Simulation summary

barium iridium nickel oxide Ba₂IrNiO₆ (#225), +1% isotropic strain within the (001) plane
functional: hybrid DFT (HSE06)
density: 7.875 g/cm³
mean distance to the nearest neighbour: 2.123 Å

Mn3Si (Fm-3m), -1.2% uniaxial strain along [001]
functional: DFT-PBEsol
remark: doubtful
density: 7.465 g/cm³
mean distance to the nearest neighbour: 2.407 Å
shortest distance from Si to its first shell of neighbours: 2.407 Å
longest distance from Si to its first shell of neighbours: 2.407 Å
mean transverse strain: 0.434 %
measured: unstrained Mn3Si (cubic, Fm-3m): density = 6.6 g/cm³ (theoretical density)

yttrium gallium copper telluride YGaCu₂Te₄ (#10)
functional: DFT (r2SCAN)
density: 6.049 g/cm³
mean distance to the nearest neighbour: 2.651 Å
lattice constant a: 6.984 Å
lattice constant b: 4.236 Å
lattice constant c: 7.414 Å
β of the conventional cell: 94.80 °

K₂TaSBr₅ (#107)
functional: DFT (r2SCAN)
density: 4.050 g/cm³
mean distance to the nearest neighbour: 2.745 Å
lattice constant a: 7.284 Å
lattice constant c: 10.67 Å
mean distance from the K site to its 12 nearest neighbours: 3.688 Å

InCl2Br (Cm)
functional: HSE06+D3
density: 3.730 g/cm³
mean distance to the nearest neighbour: 2.568 Å
lattice constant a: 6.614 Å
lattice constant b: 11.31 Å
lattice constant c: 6.677 Å
β of the conventional cell: 108.7 °

intermetallic BaAu₂In (#166)
functional: DFT (r2SCAN)
density: 9.645 g/cm³
mean distance to the nearest neighbour: 2.986 Å
lattice constant a: 4.791 Å
lattice constant c: 16.79 Å
mean distance from the Au site to its 10 nearest neighbours: 3.161 Å

YCrO3 (R-3c)
functional: DFT-PBEsol
remark: not the ground state
density: 5.858 g/cm³
mean distance to the nearest neighbour: 2.003 Å
lattice constant a: 5.423 Å
lattice constant c: 12.61 Å
mean distance from the Y site to its 3 nearest neighbours: 2.200 Å
measured: YCrO3 (Pnma): density = 5780 kg/m³, or 5.78 g/cm³

YCuOTe (#129)
functional: DFT (r2SCAN)
density: 6.599 g/cm³
mean distance to the nearest neighbour: 2.455 Å
lattice constant a: 3.983 Å
lattice constant c: 9.391 Å
mean distance from the Y site to its 4 nearest neighbours: 2.261 Å